Computed values

[scalar-relativistic LDA] an isolated pair of neutral Fe and Ba atoms, lowest electronic state found, relative to the separate atoms (remark: not checked against measurements): interaction energy ΔE_int at 0.3 Å = 8845.7 eV, interaction energy ΔE_int at 0.35 Å = 5947.5 eV, interaction energy ΔE_int at 0.4 Å = 4165.7 eV, interaction energy ΔE_int at 0.45 Å = 2961.1 eV, interaction energy ΔE_int at 0.5 Å = 2108.7 eV, interaction energy ΔE_int at 0.6 Å = 1134.7 eV